r2SCAN run on Ba2MgZn5 (P1) finished: spectral position of the reflectivity minimum = 480 nm, R_min at the reflectivity dip = 55 %